Simulation summary

[GGA-PBEsol] BaLaPd2Ga2, (11-20) thin film, about 9 Å thick, with Pb for the outermost Ga: D(E) averaged from about 0.2 eV below to about 0.2 eV above EF = 0.734 states/eV per atom
[evGW0@r2SCAN] HgZn3STe3 (Amm2): computed largest gap near EF = 0.876 eV, computed energy separation between the highest filled and lowest empty states = 0.876 eV
[HSE06 hybrid DFT] Y3RhAl3Sn2 (P31m), neutral interstitial Y, 27-atom cell, from the pure elements (remark: doubtful: it includes the strain energy of another functional's geometry): formation energy E_f = 3.47 eV
[r2SCAN-L] HfTi3N (Pmn21), neutral Hf interstitial, 30-atom cell, from the pure elements (remark: doubtful: it includes the strain energy of another functional's geometry): formation energy E_f = 3.56 eV
[GGA-PBEsol] Au4Cu5Zn (C2/m): volume = 13.9 Å³/atom
[GGA-PBEsol] hexagonal YGaO3 (P63cm), Pb on the Ga site, 1 in 6 (remark: doubtful: the moment doesn't fit the electron count, so bands are partly filled on this k-mesh): total magnetization of the cell = 0.875 μ_B, largest single-site spin moment (m_max) = 0.167 μ_B
[r2SCAN meta-GGA] YAg2In (Fm-3m), (110) slab, 7.3 Å film: work function φ = 3.82 eV
[GGA-PBEsol] ordered Hg0.5Zn0.5Te (C222), neutral missing Te atom (site 2 of 2), 24-atom cell (remark: doubtful: it relaxed to a cell whose proportions differ from the given one's by over 8%): computed largest gap near EF = 0.582 eV, computed energy separation between the highest filled and lowest empty states = 0.582 eV
[HSE06 hybrid DFT] PbSe2 (I4/mcm), Ge substituting for Se, 1 in 16 (remark: doubtful: it includes the strain energy of another functional's geometry): ΔE_sub = 1.83 eV
[HSE06 hybrid DFT] PtCoGe (P3m1), (11-20) slab, 4.0 Å film: D(E) averaged from about 0.2 eV below to about 0.2 eV above EF = 0.289 states/eV per atom, DOS spin polarization near EF = 28.18 %, largest single-site spin moment (m_max) = 2.327 μ_B
[MACE-MPA-0 (machine-learned potential)] NaBa2Sr2Ta3O12 (Fmmm) (remark: doubtful: the cell and its end members may not have kept one structure): energy relative to the composition-weighted average of NaBa4Ta3O12 and NaSr4Ta3O12 in their Im-3m forms = 2.291 meV atom⁻¹
[AM05] TaNbCAs (P-6m2): D(E) averaged from about 0.4 eV below to about 0.4 eV above EF = 0.342 states/eV per atom
[GGA-PBEsol] vanadium monoboride (Pnma), (001) slab, 4.3 Å film: work function φ = 4.27 eV
[optPBE-vdW] ScBr2I (C2/m), ultrathin sheet, 1 layer: ionization potential (IP) = 6.91 eV
[HSE06 hybrid DFT] In4P2AsSb (P-4m2): computed largest gap near EF = 0.500 eV, computed energy separation between the highest filled and lowest empty states = 0.500 eV
[rVV10] Pt2PdTeSe5 (Cm): ΔEf = -0.32 eV atom⁻¹